Within harmonic transition-state theory on RPBE//rev-vdW-DF2, hydrogen loss from adsorbed (CH₃)₂NNH₂ ((CH₃)₂NNH₂* → CH₃N(CH₂)NH₂* + H*) on the Ru(0001) slab carrying 1.9 preadsorbed C5H4Me groups per nm² (lateral cell area: 1.59 nm²) (remark: may be too fast, as any rise to the separated fragments isn't counted; the reactant is unbound in this method, so this means little) is found to have a log10 k_fwd (s⁻¹) at 200 °C of 5.7, a log10 k_fwd (s⁻¹) at 300 °C of 6.9 and a log10 k_fwd (s⁻¹) at 400 °C of 7.8.
Within rev-vdW-DF2, gaseous Sn3(Me)6S3 (from the crystal with space group P43212, 4 formula units per primitive cell) is found to have a smallest harmonic vibrational wavenumber ν̃_min of 44 cm⁻¹.
Within PBEsol on HSE06 geometries, an Ir(Al) center in alpha-alumina (charge -3, spin 1/2, about C1 symmetry, nucleus: O with 3 Al at 1.80 to 1.87 Å and 1 Ir at 2.25 Å, 2.25 Å from the atom with the most spin) (remark: this charge is never the stable one; the sign means little, as η is near 1) is found to have a ¹⁷O quadrupolar coupling constant CQ of 1.40 MHz.
an excess Mg atom in BPSG with B:P:Si = 3:2:14 (midgap Fermi level) was studied in PBEsol on r²SCAN geometries (remark: not checked against measurements; the glass is a bond-switching model; no lower charge was tried), where its ground-state charge state equals 0.00 e.
Within DD-PBE0 on HSE06 geometries, Sr on Hf's site next to interstitial Cu in monoclinic HfO2 in P21/c (charge +2, spin 1/2, about C1 symmetry, nucleus: O with 1 O at 2.09 Å and 4 Hf at 2.15 to 2.45 Å, 2.09 Å from the atom with the most spin) is found to have a ¹⁷O isotropic hyperfine coupling constant of -72.3 MHz, an anisotropic ¹⁷O hyperfine coupling constant b (A∥ = a + 2b) of -65.8 MHz, a ¹⁷O quadrupolar coupling constant CQ of -5.91 MHz and a spin density integrated over the atom's Voronoi cell of 0.396 electrons.
Within a collision-limit estimate on CCSD(T)//PBE0-D3(BJ) with Lindemann falloff, the gas-phase reaction IrCl3 → IrCl2 + Cl (remark: not checked against measurements; the program warned about an electronic state; spin-orbit coupling is treated only roughly) is found to have an upper-limit log10 k (k in s⁻¹) at 300 °C with 100 Pa of N₂ as bath gas of -8.3.
SiH3SiH2 adsorbed on Si-terminated tetragonal WSi2(112) precovered with 9.6 Si per nm² (1.24 nm² cell) was studied in rev-vdW-DF2 (remark: the surface itself rearranges), where its q_ads (Bader) equals 0.05 e, its adsorbate-induced work function change equals -0.15 eV and its highest harmonic vibrational frequency of the adsorbate equals 2150 cm⁻¹.
initially clean rutile GeO₂(110) with 2.8 adsorbed HCl molecules per nm² (A = 1.07 nm² per surface cell) was studied in rev-vdW-DF2//r²SCAN+rVV10 (remark: sensitive to the slab's thickness), where its vacuum level shift relative to the unmodified surface, referenced to the electrostatic potential deep in the slab equals -0.26 eV.
Rh on Al's site in GaAl3P4 in P-43m (an ordered alloy) was studied in r²SCAN with HSE06 band edges (remark: such peaks were too low in GaN), where its PL peak position for radiative hole capture by the -1 charge state equals 1.17 eV.
The reaction O-H* + ZrCp(NMe2)3 → O-Zr(NMe2)3* + CpH (first ligand exchange) on hydroxylated α-cristobalite SiO₂(101) (single silanols, 4.9 OH/nm²) (lateral cell size 1.63 nm²) was studied in r²SCAN+rVV10, where its calculated thin-slab band gap including surface states before the reaction equals 6.71 eV and its calculated thin-slab band gap including surface states at the transition state equals 3.61 eV.
Si-terminated PtSi(011) with subsurface interstitial O (b<a<c axes, O at 1.3 atoms per nm², lowest-energy site in the 2.37–4.73 Å depth range) was studied in rev-vdW-DF2, where its max. host atom displacement equals 0.87 Å and its elastic energy of the host crystal equals 2.03 eV.
Within HSE06 (relaxed in HSE06), the fluorine-on-oxygen substitutional defect in InGaZnO₄ (amorphous) (host O site with Ga/Zn/In/In neighbours originally at 1.90/2.13/2.18/2.25 Å) (remark: a learned potential made the glass; not checked against measurements; one site in one model) is found to have a Fermi level, counted upwards from the conduction band minimum, at which the ion takes two electrons and parts into a neutral O vacancy and a distant ion (charge +1) of 0.60 eV.